DFT results

| Compound | Space group | Case | lab value | Method | Remark | Result |
|---|---|---|---|---|---|---|
| Nb2FePtSn2 | I-42d | - | - | HSE | - | compression modulus 180 GPa |
| C₃NH₅Br | P-1, triclinic | atomically thin sheet, 2-layer | - | PET-MAD-S 1.6+D3(BJ) (machine-learned potential) | - | cleavage energy Ecl 0.28 J m-2 |
| FrNaLiP | Pmn2₁, orthorhombic | - | - | r²SCAN | - | mean atomic volume 29.4 A^3/atom |
| MgRh3In2 | P-3m1 | Zn substituting for In, 1 in 12 | - | r²SCAN | - | mean density of states in a window of roughly ±0.4 eV centred on EF 0.297 states/eV per atom |
| half-Heusler YbNiSb | - | Co-for-Ni substitution, sublattice concentration 1/8 | - | optB88-vdW | doubtful: it includes the strain energy of another functional's geometry | energy of substitution 0.80 eV |
| Nb2AlC MAX phase | P63/mmc | Sr substituting for Nb, 1 in 16 | - | HSE | - | energy of substitution 4.34 eV |
| Au₆ZnGa | C2/m, monoclinic | - | - | HSE | doubtful | mean density of states in a window of roughly ±0.4 eV centred on EF 0.213 states/eV per atom |
| SrMg₂Ag₉ | C2/m, monoclinic | Cd-for-Ag substitution (site 1 of 3), sublattice concentration 1/27 | - | r²SCAN | - | mean density of states in a window of roughly ±0.4 eV centred on EF 0.329 states/eV per atom |
| NaLiY₂F₈ | Cmcm, orthorhombic | O-for-F substitution (next to 1 Na and 2 Y), sublattice concentration 1/16 | - | HSE | - | energy of substitution 4.24 eV |
| A15 Nb₃Ir | - | - | - | HSE12 | - | mean density of states in a window of roughly ±0.4 eV centred on EF 0.430 states/eV per atom |
| HfZr₂ | P6/mmm, hexagonal | (10-10) surface plane, d_slab = 12.9 Å | bulk HfZr2 (phase not stated): band gap = 0 eV (a metal, no gap) | HSE | - | computed energy band gap 0.00 eV |
| Ti₄ZnGa₁₁ | P4mm, tetragonal | Hf-for-Ti substitution (site 2 of 4), Hf doping level: 12.5% | - | r²SCAN+SOC | - | mean density of states in a window of roughly ±0.4 eV centred on EF 0.277 states/eV per atom |
| Ga₇AlAs₈ | R3, rhombohedral | - | - | r²SCAN | - | lattice parameter a 9.851 angstrom; unit-cell parameter c 24.11 angstrom |
| Sc₅RuAu₄ | P4/mmm, tetragonal | (1 0 1) surface plane, d_slab = 12.9 Å | - | HSE | doubtful: it includes the strain energy of another functional's geometry | surface energy σ 1.66 J m-2 |
| La₃Se₄ | I-43d, cubic | Zr-for-La substitution, sublattice concentration 1/12 | - | N12 | - | mean density of states in a window of roughly ±0.4 eV centred on EF 0.951 states/eV per atom |
| CrPd₃Au | C2/c, monoclinic | (1 1 0) surface plane, d_slab = 8.6 Å | - | HSEsol | not the ground state | mean density of states in a window of roughly ±0.2 eV centred on EF 0.234 states/eV per atom; spin polarization near the Fermi level -0.52 %; max. atomic spin moment ms 3.779 Bohr magnetons |
| Au3Ag12Cu | P4/mmm | Pd substituting for Ag (site 1 of 5), 1 in 24 | - | HSE | - | energy of substitution -0.42 eV |
| Ag4Al5 | I4/mmm | - | - | PET-OMat-S (machine-learned potential) | - | c11 88.84 GPa; c12 101.2 GPa; c13 71.12 GPa; c33 119.5 GPa; c44 -0.26 GPa |
| Sr2CeO4 | Pbam | Na substituting for Sr, 1 in 8 | - | GGA-PBEsol | - | lattice parameter a 6.058 angstrom; cell length b 10.17 angstrom; unit-cell parameter c 3.597 angstrom; average distance from the impurity site to the 6 nearest atoms 2.588 angstrom; relative change in volume per atom -0.894 % |
| Fe₂GaAl | P4/mmm, tetragonal | neutral Al-on-Fe antisite defect, supercell size: 32 atoms, reference: pure elements | - | PET-OMat-S (machine-learned potential) | - | defect formation enthalpy ΔHf 0.69 eV |
| Pt3Ag2 | I4/mmm | (110) surface, 3.9 Å film | - | TASK | - | workfunction 4.83 eV |
| La₂Pd₂Te | P4/mbm, tetragonal | (1 0 0) surface plane, d_slab = 3.9 Å | - | r²SCAN | - | workfunction 3.40 eV |
| YCuMnGe₂ | I-4m2, tetragonal | neutral Mn vacancy, simulation box of 25 atoms | - | r²SCAN | - | average outward displacement of the defect's nearest neighbors -0.159 angstrom; maximum host-atom displacement 0.160 angstrom |
| FeIr₂Rh | I-4m2, tetragonal | (1 0 0) surface plane, d_slab = 3.8 Å | - | r²SCAN | - | net magnetization 1.02 Bohr magnetons per atom |